Simulation summary

Si(100)-(2×1), with one Cl on each dimer atom, F atom (in F4Hf; bonded to Hf; one of 3 alike) of reacted HfF4 (turned into ClF4Hf (with Cl from the slab, on Si)), coverage 0.85 per nm²; PBEsol ΔSCF on r2SCAN+rVV10 geometries (remark: its lab check passed, but had no case like this; other products may be lower); core-level F 1s binding energy (from the vacuum level of the adsorbate-free surface, calibrated to one measured line) 690.25 eV
low-cristobalite SiO$_2$ (101) facet terminated by single silanols at 4.9/nm², F atom (bonded to Ta; F-Ta 1.87 Å; one of 4 alike) of intact adsorbed TaF5, coverage 0.61 per nm²; PBEsol ΔSCF on r2SCAN+rVV10 geometries (remark: its lab check passed, but had no case like this); core-level F 1s binding energy (from the vacuum level of the adsorbate-free surface, calibrated to one measured line) 691.54 eV
gaseous chlorine trifluoride (ClF3), F atom (bonded to Cl; F-Cl 1.71 Å; one of 2 alike), isolated molecule; r2SCAN ΔSCF on r2SCAN+rVV10 geometries; core-level F 1s binding energy (from the vacuum level, calibrated to one measured line) 692.35 eV; core-level F 1s binding-energy shift (relative to F bonded to H in gaseous HF) -1.96 eV; initial-state part of the F 1s shift (relative to F bonded to H in gaseous HF) 0.67 eV; final-state (screening) part of the F 1s shift (relative to F bonded to H in gaseous HF) -2.63 eV
bare NiSi (010) substrate (Pnma axes, b < a, c), F atom (bonded to Si of the surface) of reacted CF2 (split into CF (on Ni and Si) and F (on Si)), coverage 0.89 per nm²; r2SCAN ΔSCF on r2SCAN+rVV10 geometries (remark: its lab check passed, but had no case like this; the thin slab distorts; the surface is metastable, as it has a lower form; other products may be lower); core-level F 1s binding energy (from the Fermi level, calibrated to one measured line) 684.96 eV
Mo(110) with half a monolayer of O adsorbed at three-fold hollows in a (2×1) pattern, F atom (bonded to 3 Mo of the surface; one of 2 alike) of reacted F2 (split into 2 × F (on Mo)), coverage 0.89 per nm²; RPBE ΔSCF on r2SCAN+rVV10 geometries (remark: its lab check passed, but had no case like this; other products may be lower); core-level F 1s binding energy (from the Fermi level, calibrated to one measured line) 684.34 eV
bare Ru(0001), F atom (bonded to Si; one of 2 alike) of intact adsorbed SiF2, coverage 0.99 per nm²; RPBE ΔSCF on r2SCAN+rVV10 geometries (remark: its lab check passed, but had no case like this); core-level F 1s binding energy (from the Fermi level, calibrated to one measured line) 685.10 eV
clean RuAl(110) slab, F atom (in F4W; bonded to W, and to Ru of the surface) of reacted WF6 (split into F4W (on Al and Ru) and 2 × F (on Al and Ru)), coverage 1.00 per nm²; r2SCAN ΔSCF on r2SCAN+rVV10 geometries (remark: its lab check passed, but had no case like this; other products may be lower); core-level F 1s binding energy (from the Fermi level, calibrated to one measured line) 684.77 eV
gaseous hexafluoroethane (C2F6), F atom (bonded to C; one of 6 alike), isolated molecule; HSE06 ΔSCF on r2SCAN+rVV10 geometries; core-level F 1s binding energy (from the vacuum level, calibrated to one measured line) 695.15 eV; core-level F 1s binding-energy shift (relative to F bonded to H in gaseous HF) 0.84 eV
clean monoclinic HfO$_2$($\bar{1}$11) surface, F atom (bonded to S; one of 5 alike) of intact adsorbed SF6, coverage 0.76 per nm²; PBEsol ΔSCF on r2SCAN+rVV10 geometries (remark: its lab check passed, but had no case like this; less sure, as electrons probably drifted into a level that the hole pulls down); core-level F 1s binding energy (from the vacuum level of the adsorbate-free surface, calibrated to one measured line) 694.32 eV
amorphous InGaZnO$_4$ bearing 6.9 OH groups per square nanometer, F atom (bonded to Si; F-Si 1.63 Å; one of 2 alike) of intact adsorbed SiF4, coverage 0.86 per nm²; PBEsol ΔSCF on r2SCAN+rVV10 geometries (remark: its lab check passed, but had no case like this; one small patch, and a learned potential made the glass; the surface is metastable, as it has a lower form; a bond of the surface opens); core-level F 1s binding energy (from the vacuum level of the adsorbate-free surface, calibrated to one measured line) 690.49 eV
SiO$_2$/Si(001) (model 3), added F atom (bonded to 1 Si at 1.58 Å; 4.1 Å into the amorphous SiO2 from the interface) at a Si dangling bond (backed by three O) with added F (charge 0; 3.9 Å into the amorphous SiO2 from the interface) in a stack; HSE06 ΔSCF (remark: atoms' shifts narrowly missed their lab check; one small model of the interface); core-level F 1s binding energy (from the valence band maximum of Si, calibrated to one measured line) 686.39 eV
clean MgO(100) slab, F atom (bonded to 4 Mg of the surface) of reacted F2 (split into 2 × F (on Mg)), coverage 0.71 per nm²; HSE06 ΔSCF on r2SCAN+rVV10 geometries (remark: its lab check passed, but had no case like this; other products may be lower); core-level F 1s binding energy (from the vacuum level of the adsorbate-free surface, calibrated to one measured line) 689.60 eV
O-covered Ir(111) (0.25 ML, fcc sites, 2×2), F atom (bonded to Mo; one of 4 alike) of intact adsorbed MoF6, coverage 0.98 per nm²; RPBE ΔSCF on r2SCAN+rVV10 geometries (remark: its lab check passed, but had no case like this; partly dissociated, with a bond stretched by over 18%; a bond of the surface opens); core-level F 1s binding energy (from the Fermi level, calibrated to one measured line) 682.99 eV
bare NiAl(110), F atom (bonded to Mo; F-Mo 1.87 Å) of intact adsorbed MoF6, coverage 1.08 per nm²; PBEsol ΔSCF on r2SCAN+rVV10 geometries (remark: its lab check passed, but had no case like this; partly dissociated, with a bond stretched by over 18%); core-level F 1s binding energy (from the Fermi level, calibrated to one measured line) 683.37 eV
clean Cu(111), F atom (bonded to Al, and to Cu of the surface; one of 2 alike) of intact adsorbed AlF3, coverage 1.14 per nm²; r2SCAN ΔSCF on r2SCAN+rVV10 geometries (remark: its lab check passed, but had no case like this); core-level F 1s binding energy (from the Fermi level, calibrated to one measured line) 684.23 eV
bare CoSi2(111), ending in a Si-Co-Si trilayer, F atom (bonded to Si of the surface; one of 3 alike) of reacted NF3 (split into N (on Co and Si) and 3 × F (on Si)), coverage 0.91 per nm²; r2SCAN ΔSCF on r2SCAN+rVV10 geometries (remark: its lab check passed, but had no case like this; other products may be lower); core-level F 1s binding energy (from the Fermi level, calibrated to one measured line) 684.82 eV
amorphous Al$_2$O$_3$ surface with F at an areal density of 7.2 atoms/nm², F atom (bonded to B, and to Al of the surface; one of 2 alike) of intact adsorbed BF3, coverage 0.90 per nm²; r2SCAN ΔSCF on r2SCAN+rVV10 geometries (remark: its lab check passed, but had no case like this; one small patch, and a learned potential made the glass; the surface is metastable, as it has a lower form; a bond of the surface opens); core-level F 1s binding energy (from the vacuum level of the adsorbate-free surface, calibrated to one measured line) 693.52 eV
amorphous Si3N4 with 4.3 NH2 and 4.3 NH per nm², F atom (bonded to Si of the surface; the lower in binding energy of 2 such) of reacted F2 (split into 2 × F (on Si)), coverage 0.86 per nm²; PBEsol ΔSCF on r2SCAN+rVV10 geometries (remark: its lab check passed, but had no case like this; one small patch, and a learned potential made the glass; the surface is metastable, as it has a lower form; other products may be lower); core-level F 1s binding energy (from the vacuum level of the adsorbate-free surface, calibrated to one measured line) 689.57 eV
pristine (101) facet of anatase TiO$_2$, F atom (bonded to Ti of the surface) of reacted F2 (split into 2 × F (on Ti)), coverage 0.86 per nm²; r2SCAN ΔSCF on r2SCAN+rVV10 geometries (remark: its lab check passed, but had no case like this; other products may be lower); core-level F 1s binding energy (from the vacuum level of the adsorbate-free surface, calibrated to one measured line) 689.44 eV
O-terminated TiN(111) (1 ML of O on the sites of the next N layer, with H on one third of the O atoms), F atom (bonded to Ti of the surface; one of 2 alike) of reacted F2 (split into 2 × F (on Ti)), coverage 1.08 per nm²; PBEsol ΔSCF on r2SCAN+rVV10 geometries (remark: its lab check passed, but had no case like this; an idealized termination; other products may be lower); core-level F 1s binding energy (from the Fermi level, calibrated to one measured line) 684.71 eV
Si$_4$O$_5$N$_2$/Si(001) interface, added F atom (bonded to 1 Si at 1.60 Å; 4.1 Å into the amorphous Si4O5N2 from the interface) at a Si dangling bond (backed by two N and one O) with added F (charge 0; 4.1 Å into the amorphous Si4O5N2 from the interface) in a stack; PBEsol ΔSCF on HSE06 geometries (remark: atoms' shifts narrowly missed their lab check; one small model of the interface); core-level F 1s binding energy (from the valence band maximum of Si, calibrated to one measured line) 686.30 eV
bare W(110), F atom (in F5W; bonded to W) of the adsorbed product of the step WF6 → WF5* + F*, coverage 0.88 per nm²; r2SCAN ΔSCF on r2SCAN+rVV10 geometries (remark: its lab check passed, but had no case like this; the product may have lower forms); core-level F 1s binding energy (from the Fermi level, calibrated to one measured line) 683.03 eV
bare AlN(10-10), F atom (bonded to Al of the surface) of reacted HF (split into F (on Al) and H (on N)), coverage 1.08 per nm²; PBEsol ΔSCF on r2SCAN+rVV10 geometries (remark: its lab check passed, but had no case like this; other products may be lower); core-level F 1s binding energy (from the vacuum level of the adsorbate-free surface, calibrated to one measured line) 689.29 eV
gaseous germanium tetrafluoride (GeF4), F atom (bonded to Ge; one of 4 alike), isolated molecule; RPBE ΔSCF on r2SCAN+rVV10 geometries; core-level F 1s binding energy (from the vacuum level, calibrated to one measured line) 693.65 eV; core-level F 1s binding-energy shift (relative to F bonded to H in gaseous HF) -0.66 eV
(2×1)-reconstructed Si$_{0.5}$Ge$_{0.5}$(100) with each dimer atom capped by a single H, F atom (in F4S, which has no bond to the surface; bonded to S; F-S 1.69 Å; one of 2 alike) of reacted SF6 (split into F4S (with no bond to the surface) and 2 × F (on Si)), coverage 0.82 per nm²; r2SCAN ΔSCF on r2SCAN+rVV10 geometries (remark: its lab check passed, but had no case like this; one random arrangement of the alloy; other products may be lower; less sure, as electrons probably drifted into a level that the hole pulls down); core-level F 1s binding energy (from the vacuum level of the adsorbate-free surface, calibrated to one measured line) 690.61 eV
clean Rh(111), F atom (bonded to C) of intact adsorbed CF, coverage 1.01 per nm²; r2SCAN ΔSCF on r2SCAN+rVV10 geometries (remark: its lab check passed, but had no case like this); core-level F 1s binding energy (from the Fermi level, calibrated to one measured line) 685.76 eV
fluorinated bixbyite In$_2$O$_3$(111) surface (3.4 bridging F/nm²), surface F atom (bonded to 2 In; 0.3 Å below the surface's top heavy atom; one of 3 alike); PBEsol ΔSCF on r2SCAN+rVV10 geometries (remark: its lab check passed, but had no case like this); core-level F 1s binding energy (from the vacuum level, calibrated to one measured line) 690.31 eV
bare Co(0001), F atom (in F5Mo; bonded to Mo, and to Co of the surface; F-Mo 2.04 Å, F-surface Co 2.02 Å; one of 2 alike) of reacted MoF6 (split into F5Mo (on Co) and F (on Co)), coverage 1.19 per nm²; r2SCAN ΔSCF on r2SCAN+rVV10 geometries (remark: its lab check passed, but had no case like this; other products may be lower); core-level F 1s binding energy (from the Fermi level, calibrated to one measured line) 683.45 eV
hydroxylated m-ZrO$_2$($\bar{1}$11) at a bridging OH coverage of 4.5 nm⁻², F atom (in C2F3O2; bonded to C; one of 3 alike) of the adsorbed product of the step OH* + CF3COOH → O2CCF3* + H2O, coverage 0.75 per nm²; PBEsol ΔSCF on r2SCAN+rVV10 geometries (remark: its lab check passed, but had no case like this; the product may have lower forms); core-level F 1s binding energy (from the vacuum level of the adsorbate-free surface, calibrated to one measured line) 693.03 eV
gaseous hexafluoroacetylacetone (enol) (Hhfac), F atom (bonded to C; F-C 1.34 Å; one of 3 alike), isolated molecule; r2SCAN ΔSCF on r2SCAN+rVV10 geometries; core-level F 1s binding energy (from the vacuum level, calibrated to one measured line) 694.52 eV; core-level F 1s binding-energy shift (relative to F bonded to H in gaseous HF) 0.22 eV; initial-state part of the F 1s shift (relative to F bonded to H in gaseous HF) 1.80 eV; final-state (screening) part of the F 1s shift (relative to F bonded to H in gaseous HF) -1.58 eV